1. MgAg2GeSe4 [#82]: PBEsol effective mass of electrons 0.07 m0